Calculated properties

formula & space group & system & method & remark & result & lab value \\
\hline
Y$_{2}$ScInN$_{4}$ & P4mm, no. 99 & -1% biaxial strain in the (001) plane & PBEsol on HSE06 bands + spin-orbit coupling & doubtful & 300 K electron mobility averaged over x, y and z 230.1 cm²/(V s); electron mobility at room temperature averaged over directions in the strained plane 344.6 cm²/(V s); electron mobility perpendicular to the strained plane at room temperature 0.852 cm²/(V s); isotropically averaged hole mobility (T = 300 K) 111.5 cm²/(V s); μ$_{h}$ (strain-plane average, 300 K) 161.6 cm²/(V s); hole mobility perpendicular to the strained plane at room temperature 11.38 cm²/(V s) & - \\
ZB GaAs & - & +3.6% uniaxial strain along [111] & PBEsol on HSE06 bands + spin-orbit coupling & - & 300 K electron mobility averaged over x, y and z 10720 cm²/(V s); electron mobility μ$_{e}$ in the loading direction at room temperature 10570 cm²/(V s); mean electron mobility transverse to the applied stress at room temperature 10800 cm²/(V s); isotropically averaged hole mobility (T = 300 K) 766.8 cm²/(V s); μ$_{p}$ (∥ stress, 300 K) 211.8 cm²/(V s); 300 K mobility of holes averaged over directions perpendicular to the stress 1044 cm²/(V s) & unstrained GaAs (ZnS type, F-43m): electron mobility 8500 cm²/(V s); unstrained GaAs (zincblende, F-43m): hole mobility 400 cm²/(V s) (300 K, pure) \\
BeTe & P4$_{2}$/mnm, no. 136 & - & PBEsol on HSE06 bands + spin-orbit coupling & doubtful & 300 K electron mobility averaged over x, y and z 476.9 cm²/(V s); μ$_{e}$ in the basal plane at room temperature 504.2 cm²/(V s); c-axis electron mobility μ$_{n}$ (300 K) 422.2 cm²/(V s); isotropically averaged hole mobility (T = 300 K) 450.2 cm²/(V s); basal-plane hole mobility at room temperature 539.6 cm²/(V s); hole mobility along the c axis at room temperature 271.3 cm²/(V s) & BeTe (zincblende, F-43m): hole mobility 20 cm²/(V s) (298 K) \\
YSc$_{2}$GaN$_{4}$ & R3m, no. 160 & - & PBEsol on HSE06 bands + spin-orbit coupling & - & 300 K electron mobility averaged over x, y and z 389.4 cm²/(V s); μ$_{e}$ in the basal plane at room temperature 400.0 cm²/(V s); c-axis electron mobility μ$_{n}$ (300 K) 368.2 cm²/(V s); isotropically averaged hole mobility (T = 300 K) 198.4 cm²/(V s); basal-plane hole mobility at room temperature 96.93 cm²/(V s); hole mobility along the c axis at room temperature 401.3 cm²/(V s) & - \\
SrAl2C2 & P-3m1 & +1.6% biaxial strain in the (0001) plane & PBEsol on HSE06 bands + spin-orbit coupling & - & 300 K electron mobility averaged over x, y and z 191.7 cm²/(V s); electron mobility at room temperature averaged over directions in the strained plane 239.9 cm²/(V s); electron mobility perpendicular to the strained plane at room temperature 95.29 cm²/(V s); isotropically averaged hole mobility (T = 300 K) 60.10 cm²/(V s); μ$_{h}$ (strain-plane average, 300 K) 72.22 cm²/(V s); hole mobility perpendicular to the strained plane at room temperature 35.88 cm²/(V s) & - \\
GaB2NAs2 & P3m1 & - & PBEsol on HSE06 bands + spin-orbit coupling & - & 300 K electron mobility averaged over x, y and z 1539 cm²/(V s); μ$_{e}$ in the basal plane at room temperature 1271 cm²/(V s); c-axis electron mobility μ$_{n}$ (300 K) 2074 cm²/(V s); isotropically averaged hole mobility (T = 300 K) 429.7 cm²/(V s); basal-plane hole mobility at room temperature 605.4 cm²/(V s); hole mobility along the c axis at room temperature 78.31 cm²/(V s) & - \\
Nowotny–Juza LiCdP & - & - & PBEsol on HSE06 bands + spin-orbit coupling & - & 300 K electron mobility averaged over x, y and z 1228 cm²/(V s); isotropically averaged hole mobility (T = 300 K) 125.7 cm²/(V s) & - \\
Zr2N2S & P-3m1 & -0.8% uniaxial strain along [0001] & PBEsol on HSE06 bands + spin-orbit coupling & - & 300 K electron mobility averaged over x, y and z 200.7 cm²/(V s); electron mobility μ$_{e}$ in the loading direction at room temperature 124.1 cm²/(V s); mean electron mobility transverse to the applied stress at room temperature 239.0 cm²/(V s); isotropically averaged hole mobility (T = 300 K) 199.9 cm²/(V s); μ$_{p}$ (∥ stress, 300 K) 227.3 cm²/(V s); 300 K mobility of holes averaged over directions perpendicular to the stress 186.2 cm²/(V s) & - \\
ordered Cd$_{0.5}$Zn$_{0.5}$Te & R3m, no. 160 & - & PBEsol on HSE06 bands + spin-orbit coupling & doubtful & 300 K electron mobility averaged over x, y and z 1101 cm²/(V s); μ$_{e}$ in the basal plane at room temperature 1110 cm²/(V s); c-axis electron mobility μ$_{n}$ (300 K) 1084 cm²/(V s); isotropically averaged hole mobility (T = 300 K) 140.1 cm²/(V s); basal-plane hole mobility at room temperature 177.0 cm²/(V s); hole mobility along the c axis at room temperature 66.42 cm²/(V s) & - \\
AlBN2 & R3m & at 1.5 GPa & PBEsol on HSE06 bands + spin-orbit coupling & - & 300 K electron mobility averaged over x, y and z 263.6 cm²/(V s); μ$_{e}$ in the basal plane at room temperature 229.2 cm²/(V s); c-axis electron mobility μ$_{n}$ (300 K) 332.5 cm²/(V s) & - \\
Y$_{2}$O$_{2}$Se & P$\bar{3}$m1, no. 164 & +2.4% biaxial strain in the (0001) plane & PBEsol on HSE06 bands + spin-orbit coupling & - & 300 K electron mobility averaged over x, y and z 40.43 cm²/(V s); electron mobility at room temperature averaged over directions in the strained plane 42.16 cm²/(V s); electron mobility perpendicular to the strained plane at room temperature 36.97 cm²/(V s) & - \\
SnO & P2$_{1}$3, no. 198 & - & PBEsol on HSE06 bands + spin-orbit coupling & - & 300 K electron mobility averaged over x, y and z 23.33 cm²/(V s) & - \\
Al$_{2}$NP & Cm, no. 8 & - & PBEsol on HSE06 bands + spin-orbit coupling & - & 300 K electron mobility averaged over x, y and z 512.7 cm²/(V s); electron mobility μ$_{e}$ in the loading direction at room temperature 470.2 cm²/(V s); mean electron mobility transverse to the applied stress at room temperature 533.9 cm²/(V s); isotropically averaged hole mobility (T = 300 K) 84.36 cm²/(V s); μ$_{p}$ (∥ stress, 300 K) 35.82 cm²/(V s); 300 K mobility of holes averaged over directions perpendicular to the stress 108.6 cm²/(V s) & - \\
ordered Mg$_{0.75}$Hg$_{0.25}$S & Cmmm, no. 65 & - & PBEsol on HSE06 bands + spin-orbit coupling & - & 300 K electron mobility averaged over x, y and z 158.0 cm²/(V s); isotropically averaged hole mobility (T = 300 K) 18.27 cm²/(V s) & - \\
NaAgTe & F$\bar{4}$3m, no. 216 & - & PBEsol on HSE06 bands + spin-orbit coupling & - & 300 K electron mobility averaged over x, y and z 391.9 cm²/(V s); isotropically averaged hole mobility (T = 300 K) 42.11 cm²/(V s) & - \\
YSc$_{2}$AlN$_{4}$ & Cmmm, no. 65 & +1.2% biaxial strain in the (010) plane & PBEsol on HSE06 bands + spin-orbit coupling & - & 300 K electron mobility averaged over x, y and z 598.5 cm²/(V s); electron mobility at room temperature averaged over directions in the strained plane 675.3 cm²/(V s); electron mobility perpendicular to the strained plane at room temperature 445.0 cm²/(V s); isotropically averaged hole mobility (T = 300 K) 327.4 cm²/(V s); μ$_{h}$ (strain-plane average, 300 K) 388.2 cm²/(V s); hole mobility perpendicular to the strained plane at room temperature 205.8 cm²/(V s) & - \\
wurtzite AlN & - & +0.75% shear strain between [0001] and [1-100] & PBEsol on HSE06 bands + spin-orbit coupling & - & 300 K electron mobility averaged over x, y and z 837.1 cm²/(V s); isotropically averaged hole mobility (T = 300 K) 72.56 cm²/(V s) & unstrained AlN (P63mc): electron mobility 426 cm²/(V s), hole mobility 14 cm²/(V s) (298 K) \\
ordered Sn$_{0.5}$Ge$_{0.5}$O$_{2}$ & I$\bar{4}$m2, no. 119 & - & PBEsol on HSE06 bands + spin-orbit coupling & - & 300 K electron mobility averaged over x, y and z 253.8 cm²/(V s); μ$_{e}$ in the basal plane at room temperature 242.1 cm²/(V s); c-axis electron mobility μ$_{n}$ (300 K) 277.3 cm²/(V s); electron mobility at room temperature averaged over directions in the strained plane 242.1 cm²/(V s); electron mobility perpendicular to the strained plane at room temperature 277.3 cm²/(V s) & - \\
ordered Si$_{0.5}$Ge$_{0.25}$Sn$_{0.25}$ & Fmm2, no. 42 & - & PBEsol on HSE06 bands + spin-orbit coupling & - & 300 K electron mobility averaged over x, y and z 4491 cm²/(V s); electron mobility μ$_{e}$ in the loading direction at room temperature 6450 cm²/(V s); mean electron mobility transverse to the applied stress at room temperature 3512 cm²/(V s); isotropically averaged hole mobility (T = 300 K) 2746 cm²/(V s); μ$_{p}$ (∥ stress, 300 K) 1914 cm²/(V s); 300 K mobility of holes averaged over directions perpendicular to the stress 3162 cm²/(V s) & - \\
chalcopyrite ZnSiP$_{2}$ & - & - & PBEsol on HSE06 bands + spin-orbit coupling & - & 300 K electron mobility averaged over x, y and z 605.1 cm²/(V s); μ$_{e}$ in the basal plane at room temperature 770.7 cm²/(V s); c-axis electron mobility μ$_{n}$ (300 K) 273.8 cm²/(V s); electron mobility at room temperature averaged over directions in the strained plane 522.3 cm²/(V s); electron mobility perpendicular to the strained plane at room temperature 770.7 cm²/(V s) & electron mobility 100 cm²/(V s) (chalcopyrite), electron mobility 100 cm²/(V s) (n-type, 1e17-1e18 cm-3) \\
hexagonal ZnTe & P6$_{3}$mc, no. 186 & - & PBEsol on HSE06 bands + spin-orbit coupling & - & 300 K electron mobility averaged over x, y and z 1190 cm²/(V s); μ$_{e}$ in the basal plane at room temperature 1114 cm²/(V s); c-axis electron mobility μ$_{n}$ (300 K) 1344 cm²/(V s); isotropically averaged hole mobility (T = 300 K) 150.2 cm²/(V s); basal-plane hole mobility at room temperature 179.7 cm²/(V s); hole mobility along the c axis at room temperature 91.17 cm²/(V s) & ZnTe (F-43m): electron mobility 330 cm²/(V s) (300 K, highest reported), hole mobility 0.01 m²/(V s) (300 K, p-type); ZnTe (phase not stated): electron mobility 340 cm²/(V s) (single crystal, n-type, strongly illuminated); ZnTe (zinc blende, F-43m): hole mobility 100 cm²/(V s) (approximate); ZnTe (zincblende, F-43m): electron mobility 340 cm²/(V s) (300 K) \\
Sc2SSe2 & Immm & at 2 GPa & PBEsol on HSE06 bands + spin-orbit coupling & - & 300 K electron mobility averaged over x, y and z 112.1 cm²/(V s); isotropically averaged hole mobility (T = 300 K) 165.1 cm²/(V s) & - \\
CaC2-II & C2/c & - & PBEsol on HSE06 bands + spin-orbit coupling & - & 300 K electron mobility averaged over x, y and z 58.21 cm²/(V s) & - \\
half-Heusler ZrRhSb & - & +1% biaxial strain in the (110) plane & PBEsol on HSE06 bands + spin-orbit coupling & - & 300 K electron mobility averaged over x, y and z 29.80 cm²/(V s); electron mobility at room temperature averaged over directions in the strained plane 30.56 cm²/(V s); electron mobility perpendicular to the strained plane at room temperature 28.29 cm²/(V s); isotropically averaged hole mobility (T = 300 K) 215.1 cm²/(V s); μ$_{h}$ (strain-plane average, 300 K) 151.9 cm²/(V s); hole mobility perpendicular to the strained plane at room temperature 341.3 cm²/(V s) & - \\
NaCaSb & F$\bar{4}$3m, no. 216 & - & PBEsol on HSE06 bands + spin-orbit coupling & - & 300 K electron mobility averaged over x, y and z 63.18 cm²/(V s) & - \\
wurtzite MgTe & - & +1.5% biaxial strain in the (0001) plane & PBEsol on HSE06 bands + spin-orbit coupling & - & 300 K electron mobility averaged over x, y and z 399.8 cm²/(V s); electron mobility at room temperature averaged over directions in the strained plane 404.9 cm²/(V s); electron mobility perpendicular to the strained plane at room temperature 389.7 cm²/(V s); isotropically averaged hole mobility (T = 300 K) 43.16 cm²/(V s); μ$_{h}$ (strain-plane average, 300 K) 26.51 cm²/(V s); hole mobility perpendicular to the strained plane at room temperature 76.47 cm²/(V s) & - \\
ordered Mg$_{0.75}$Zn$_{0.25}$O & Cmmm, no. 65 & - & PBEsol on HSE06 bands + spin-orbit coupling & - & 300 K electron mobility averaged over x, y and z 240.4 cm²/(V s); electron mobility at room temperature averaged over directions in the strained plane 245.6 cm²/(V s); electron mobility perpendicular to the strained plane at room temperature 230.2 cm²/(V s) & - \\
GaAl3N4 & Amm2 & +1% uniaxial strain along [100] & PBEsol on HSE06 bands + spin-orbit coupling & - & 300 K electron mobility averaged over x, y and z 553.0 cm²/(V s); electron mobility μ$_{e}$ in the loading direction at room temperature 542.7 cm²/(V s); mean electron mobility transverse to the applied stress at room temperature 558.1 cm²/(V s); isotropically averaged hole mobility (T = 300 K) 34.23 cm²/(V s); μ$_{p}$ (∥ stress, 300 K) 44.80 cm²/(V s); 300 K mobility of holes averaged over directions perpendicular to the stress 28.95 cm²/(V s) & Al0.75Ga0.25N (alloy, P63mc): electron mobility 24 cm²/(V s) (film, 7.3e+18 carriers per cm³, n-type, Si-doped) \\
ordered Sn$_{0.25}$Si$_{0.75}$ & P$\bar{4}$m2, no. 115 & -3% uniaxial strain along [100] & PBEsol on HSE06 bands + spin-orbit coupling & doubtful & 300 K electron mobility averaged over x, y and z 1767 cm²/(V s); electron mobility μ$_{e}$ in the loading direction at room temperature 1156 cm²/(V s); mean electron mobility transverse to the applied stress at room temperature 2072 cm²/(V s); isotropically averaged hole mobility (T = 300 K) 1811 cm²/(V s); μ$_{p}$ (∥ stress, 300 K) 3670 cm²/(V s); 300 K mobility of holes averaged over directions perpendicular to the stress 881.6 cm²/(V s) & - \\
SnTeS$_{4}$ & P2/m, no. 10 & - & PBEsol on HSE06 bands + spin-orbit coupling & - & 300 K electron mobility averaged over x, y and z 56.68 cm²/(V s); isotropically averaged hole mobility (T = 300 K) 16.39 cm²/(V s) & - \\
GeO & P2$_{1}$3, no. 198 & - & PBEsol on HSE06 bands + spin-orbit coupling & - & 300 K electron mobility averaged over x, y and z 24.22 cm²/(V s) & - \\
In$_{2}$BP$_{3}$ & I$\bar{4}$m2, no. 119 & -1% biaxial strain in the (001) plane & PBEsol on HSE06 bands + spin-orbit coupling & - & 300 K electron mobility averaged over x, y and z 157.0 cm²/(V s); electron mobility at room temperature averaged over directions in the strained plane 201.7 cm²/(V s); electron mobility perpendicular to the strained plane at room temperature 67.60 cm²/(V s); isotropically averaged hole mobility (T = 300 K) 288.1 cm²/(V s); μ$_{h}$ (strain-plane average, 300 K) 286.7 cm²/(V s); hole mobility perpendicular to the strained plane at room temperature 290.9 cm²/(V s) & - \\